First-principles data

atomic iridium on the Ir(211) surface precovered with oxygen at 11.0 atoms/nm², 1.09 nm² cell by RPBE//rev-vdW-DF2 (remark: the same calculation in rev-vdW-DF2 missed its lab check on clean surfaces; the layer rearranges into a higher form than its reference, and a lower one may exist; an adsorbed state may be short-lived; the search may have missed a lower arrangement of the layer) -> E_f vs. bulk Ir 0.67 eV, shift in adsorption energy vs. the clean surface (positive if weaker) 0.20 eV
interstitial F in non-crystalline In-Ga oxide of metal ratio In:Ga = 3:1, at a site where it rests at charge -1 as a fluoride ion, with F bonded to In at 2.07 Å, In at 2.08 Å, Fermi level at the conduction band minimum, against ½F2 by HSE06 (relaxed in HSE06) (remark: a learned potential made the glass; not checked against measurements; one site in one model) -> energy required to form the defect in charge state -1 -2.76 eV
TiAl3 (space group I4/mmm), neutral Al vacancy by r2SCAN (remark: not checked against measurements) -> formation energy referenced to bulk Al 2.54 eV
TiI* on Si-terminated C54-TiSi2(111) precovered with 8.8 Si*/nm², 1.36 nm² cell by RPBE//rev-vdW-DF2 (remark: the same calculation in rev-vdW-DF2 missed its lab check on clean surfaces) -> energy of formation from Ti(s), HI(g) and H2(g) -2.17 eV, shift in adsorption energy vs. the clean surface (positive if weaker) 0.01 eV
cyclo[CH(O)CHCH2CHCHCH] adsorbed on Rh(211) by r²SCAN+rVV10//rev-vdW-DF2 (remark: the same calculation in rev-vdW-DF2 missed its lab check; the slab's lower magnetic state isn't used) -> formation energy referenced to gas-phase H2O, CH4 and H2 5.66 eV
missing O atom near the interface of noncrystalline Al2O3 with the β-Ga2O3(-201) surface, 0.7 Å into the amorphous Al2O3 from interface 2, at a site bonded to 2 Al + 2 Ga, Fermi level at the VBM of β-Ga2O3, against O2 molecules by HISS (remark: one site in one model; a lower structure may be missing; not checked against measurements) -> formation energy of the +2 charge state -3.21 eV
fluorine substituting for oxygen in amorphous indium gallium zinc oxide (In:Ga:Zn = 2:1:1), at an O site originally bonded to Ga at 1.87 Å, In at 2.10 Å, In at 2.25 Å, Fermi level at the conduction band minimum, against ½F2 and ½O2 by r2SCAN (remark: a learned potential made the glass; not checked against measurements; one site in one model; in a larger cell the conduction band may take its electrons) -> energy required to form the defect in charge state -1 0.89 eV
SiH2SiH2 on Co/Si-terminated CoSi(100) with 12.8 preadsorbed Si atoms per nm², 1.17 nm² cell by RPBE//rev-vdW-DF2 (remark: the same calculation in rev-vdW-DF2 missed its lab check on clean surfaces; the surface itself rearranges) -> formation energy ΔEf with respect to gaseous SiH4 and H2 -0.25 eV, shift in adsorption energy vs. the clean surface (positive if weaker) 1.02 eV
CH3C(C)O adsorbed on Si-terminated MnP-type RhSi(011) (axes b < a < c) by rev-vdW-DF2 (remark: this method missed its lab check) -> formation energy referenced to gas-phase CH4, H2O and H2 3.12 eV
Ni(111) with adsorbed CH3CH(C)NCHCNC(CH2)CH2 by optB88-vdW//rev-vdW-DF2 (remark: the same calculation in rev-vdW-DF2 missed its lab check) -> formation energy referenced to gas-phase CH4, NH3 and H2 8.78 eV
N2_i molecule in a-In-Ga-Zn-O at an In:Ga:Zn atomic ratio of 3:2:1, at a site beside a void where it rests at charge 0 as an N2 molecule, with N bonded to no metal, and N bonded to In at 2.49 Å, Fermi level at the conduction band minimum, against N2 gas by HSE06 (remark: a learned potential made the glass; not checked against measurements; without dispersion; one site in one model) -> energy required to form the defect in charge state 0 1.95 eV
Ni(Me-amd) adsorbed on Al/Ni-terminated NiAl(110) precovered with 4.9 CN per nm², 1.64 nm² cell, Me-amd: N,N'-dimethylacetamidinate by optB88-vdW//rev-vdW-DF2 (remark: the same calculation in rev-vdW-DF2 missed its lab check on clean surfaces) -> formation energy w.r.t. Ni(s) + CH4(g) + NH3(g) + H2(g) 2.99 eV
Ta(N(CH3)2)4(NH) adsorbed on N-terminated ε-TaN(10-11) by rev-vdW-DF2 (remark: this method missed its lab check; some starts fell apart, so it may be short-lived) -> formation energy w.r.t. Ta(s) + CH4(g) + NH3(g) + H2(g) 2.13 eV
an interstitial O2 molecule in amorphous In-Ga-Zn oxide (In:Ga:Zn = 4:2:3), at a site beside a void where it rests at charge 0 as a triplet O2 molecule, with O bonded to no metal, and O bonded to In at 2.59 Å, Fermi level at the conduction band minimum, against O2 gas by HSE06 (remark: a learned potential made the glass; not checked against measurements, and a related check on crystals missed; without dispersion; one site in one model) -> energy required to form the defect in charge state 0 1.10 eV, energy required to form the defect in charge state -2 -0.10 eV
N_O defect in amorphous InGaZnO4 with a low mass density of 4.75 g cm⁻³, at an O site originally bonded to Ga at 1.81 Å, In at 2.05 Å, In at 2.21 Å, Fermi level at the conduction band minimum, against ½N2 and ½O2 by HSE06 (remark: a learned potential made the glass; not checked against measurements, and a related check on crystals missed; one site in one model; may include the glass's own relaxation) -> energy required to form the defect in charge state +1 6.09 eV, energy required to form the defect in charge state -1 3.62 eV
COOH adsorbed on Mo(111) by r²SCAN+rVV10//rev-vdW-DF2 (remark: the same calculation in rev-vdW-DF2 missed its lab check) -> formation energy referenced to gas-phase H2O, CH4 and H2 0.54 eV
an O vacancy near the interface of Al2O3 on As-terminated In0.5Ga0.5As(001), 2.8 Å into the amorphous Al2O3 from interface 1, the upper As-terminated (001) face of In0.5Ga0.5As against Al2O3, at a site bonded to 3 Al, Fermi level at the VBM of In0.5Ga0.5As, against O2 molecules by r2SCAN (remark: one site in one model; not checked against measurements) -> formation energy of the 0 charge state 6.61 eV
Ru(0001) with adsorbed CH3C(O)O by optB88-vdW//rev-vdW-DF2 (remark: the same calculation in rev-vdW-DF2 missed its lab check) -> formation energy referenced to gas-phase CH4, H2O and H2 0.81 eV
interstitial O in non-crystalline In-Zn oxide of metal ratio In:Zn = 1:1, at a site where it rests at charge 0 as a peroxide ion, with O bonded to Zn at 2.01 Å, Zn at 2.09 Å, In at 2.22 Å, and O bonded to In at 2.15 Å, In at 2.46 Å, Fermi level at the conduction band minimum, against ½O2 by HISS (remark: a learned potential made the glass; not checked against measurements, and a related check on crystals missed; one site in one model) -> energy required to form the defect in charge state 0 0.56 eV, energy required to form the defect in charge state -2 -1.86 eV
Ga vacancy near the interface of Al2O3 on GaN(0001), 0.8 Å into the GaN from interface 1, the Ga face, (0001), of GaN against Al2O3, at a site bonded to 3 N + 1 O, Fermi level at the VBM of GaN, against α-Ga by r2SCAN (remark: one site in one model; a broken-symmetry spin state; not checked against measurements) -> formation energy of the 0 charge state 7.23 eV
SiHCl adsorbed on Si-terminated PtSi(011) (axes b < a < c) by r²SCAN+rVV10//rev-vdW-DF2 (remark: the same calculation in rev-vdW-DF2 missed its lab check) -> formation energy referenced to gas-phase SiH4, HCl and H2 -1.44 eV
Cu(111) with adsorbed CH3C(CH2)NC(CH3)N by RPBE//rev-vdW-DF2 (remark: the same calculation in rev-vdW-DF2 missed its lab check) -> formation energy referenced to gas-phase CH4, NH3 and H2 8.01 eV
IrO2 (space group P4_2/mnm), V_Ir^{0} by optB86b-vdW on r²SCAN geometries (remark: not checked against measurements) -> formation energy referenced to bulk Ir 3.08 eV
CH2C(CH)CH2 adsorbed on Mo/N-terminated β-Mo2N(001) by optB88-vdW//rev-vdW-DF2 (remark: the same calculation in rev-vdW-DF2 missed its lab check; the program warned about an electronic state) -> formation energy ΔEf with respect to gaseous CH4 and H2 2.33 eV
Co(tmeda)Cl adsorbed on Al/Co-terminated CoAl(110), tmeda: tetramethylethylenediamine by rev-vdW-DF2 (remark: this method missed its lab check; some starts fell apart, so it may be short-lived) -> E_form (ref. Co(s), CH4(g), NH3(g), HCl(g), H2(g)) 3.68 eV
O2_i molecule in a-In-Ga-Zn-O at an In:Ga:Zn atomic ratio of 4:1:1, at a site beside a void where it rests at charge 0 as a triplet O2 molecule, with O bonded to Zn at 2.33 Å, and O bonded to no metal, Fermi level at the conduction band minimum, against O2 gas by r2SCAN (remark: a learned potential made the glass; not checked against measurements, and a related check on crystals missed; without dispersion; one site in one model) -> energy required to form the defect in charge state 0 0.60 eV, energy required to form the defect in charge state -1 0.47 eV, energy required to form the defect in charge state -2 0.21 eV
SiHCl2 on Ni/Si-terminated NiSi(111) with preadsorbed acac (1.9 nm⁻²), 1.54 nm² cell, acac: acetylacetonate by optB88-vdW//rev-vdW-DF2 (remark: the same calculation in rev-vdW-DF2 missed its lab check on clean surfaces) -> formation energy referenced to gas-phase HCl, SiH4 and H2 -2.67 eV
V_O in a-In-Ga-Zn-O (In:Ga:Zn = 2:3:1), mean over sites, Fermi level at the conduction band minimum, against ½O2 by DD-PBE0 (remark: a learned potential made the glass; not checked against measurements; some of its traps are shallow in r2SCAN, and may ionise in a larger cell) -> energy required to form the defect in charge state 0 3.53 eV
interstitial O in non-crystalline Ga-Zn oxide of metal ratio Ga:Zn = 1:1, at a site where it rests at charge 0 as a peroxide ion, with O bonded to Zn at 2.10 Å, Ga at 2.25 Å, Ga at 2.27 Å, Zn at 2.34 Å, and O bonded to Zn at 1.98 Å, Zn at 2.06 Å, Zn at 2.06 Å, Fermi level at the conduction band minimum, against ½O2 by HISS (remark: a learned potential made the glass; not checked against measurements, and a related check on crystals missed; one site in one model) -> energy required to form the defect in charge state 0 1.33 eV, energy required to form the defect in charge state -2 -2.70 eV
adsorbed C atom on W(110) by rev-vdW-DF2 (remark: this method missed its lab check) -> formation energy ΔEf with respect to gaseous CH4 and H2 0.72 eV
O-site F in amorphous In-Zn mixed oxide ([In]:[Zn] = 2:1), at an O site originally bonded to In at 2.07 Å, In at 2.15 Å, In at 2.23 Å, In at 2.52 Å, Fermi level at the conduction band minimum, against ½F2 and ½O2 by HISS (remark: a learned potential made the glass; not checked against measurements; one site in one model; the ion has left its site, so it's more like an interstitial near a neutral vacancy) -> energy required to form the defect in charge state -1 0.31 eV
O interstitial in amorphous In-Ga-Zn-O (In:Ga:Zn = 2:1:2), mean over sites, Fermi level at the conduction band minimum, against ½O2 by DD-PBE0 (remark: a learned potential made the glass; not checked against measurements, and a related check on crystals missed) -> energy required to form the defect in charge state 0 0.88 eV, energy required to form the defect in charge state -2 -1.29 eV